DFT results

CF₃ on freestanding 1L-MoS₂, coverage 0.72 per nm², intact | r²SCAN+rVV10 | minimum nonbonded C(ads)···S(surf) distance 3.23 angstrom | largest change in C–F bond distance upon adsorption 0.000 angstrom